Computed values

With r²SCAN+D3(BJ)-ATM, we obtain for a neutral Zr-on-Ag antisite in Ag1 Zn2 Zr1 in No. 123 (32-atom supercell, referenced to the pure elements) a defect formation energy of 0.08 eV.
Calculations on a Hg-on-Zn substitution in Cd1 Te2 Zn1 in No. 156 (1 of 9 replaced) with GW (G0W0 from r²SCAN) yield a calculated largest spacing between adjacent energy levels near the Fermi level of 1.547 eV and a calculated energy gap between occupied and unoccupied states of 1.547 eV.
With PET-OMat-S (machine-learned potential), we obtain for aluminum vanadate(1 1 0) surface in No. 63 (t_film = 4.5 Å) an E_surf of 0.53 J/m².
With r²SCAN, we obtain for Cr substituting for Ca in CaCu2O3 in Pmmn (1 in 8) (remark: doubtful: the cells may be in different spin or electronic states, so their differences needn't come from the stated change) a DOS near E_F (about ±0.4 eV) of 0.265 states/eV per atom.
With PBEsol, we obtain for a Ge-on-Sn substitution in Ca1 Pd2 Sn1 in No. 194 (1 of 8 replaced) a DOS near E_F (about ±0.4 eV) of 0.505 states/eV per atom.
With r²SCAN, we obtain for a (101̄1)-oriented film of Pt1 Rh1 (parent-cubic {533} orientation, thickness of about 9 Å, with replacement of the outermost platinum by nickel) a DOS near E_F (about ±0.2 eV) of 1.313 states/eV per atom, an electron spin polarization in an energy window around E_F of -1.25 % and a largest on-site spin moment of 1.100 μ_B.
With LDA, we obtain for Ge1 Si1 Sn6 Sr8 in No. 42 a DOS near E_F (about ±0.4 eV) of 0.436 states/eV per atom.
With HSE06, we obtain for anticotunnite magnesium silicide(0 1 0) surface (t_film = 6.3 Å) a DOS near E_F (about ±0.2 eV) of 0.194 states/eV per atom.
Calculations on a Ge-on-Al substitution (site 3 of 4) in Al1 N2 Sc1 in No. 6 (1 of 8 replaced) with r²SCAN yield an energy of substitution of 4.07 eV.
With SG4, we obtain for Bi1 Ca15 Sr3 Te17 in No. 8 a calculated largest spacing between adjacent energy levels near the Fermi level of 1.002 eV and a calculated energy gap between occupied and unoccupied states of 0.000 eV.
Calculations on In1 Sn1 Te1 in No. 166 with r²SCAN+rVV10 (remark: doubtful: it includes the strain energy of another functional's geometry) yield an E_f of -0.27 eV atom⁻¹.
With SG4, we obtain for ZrMo4 in I4/m a calculated band gap E_g of 0.00 eV.